Calculated properties

clean β2(2×4)-reconstructed GaAs(001), neutral Si atom on As's site, 2.55 nm² cell; rev-vdW-DF2//r²SCAN+rVV10 (remark: r2SCAN+rVV10 missed its lab check; a carrier lies partly on the slab's underside; may include the trapping of the dopant's carrier); segregation energy from the seventh atomic layer to the top atomic layer (negative if favourable): 0.06 eV; segregation energy from the seventh atomic layer to the third atomic layer (a fourfold site) (negative if favourable): 0.02 eV; segregation energy from the seventh atomic layer to the third atomic layer (a threefold site next to one anion) (negative if favourable): -0.02 eV; segregation energy from the seventh atomic layer to the fifth atomic layer (negative if favourable): 0.04 eV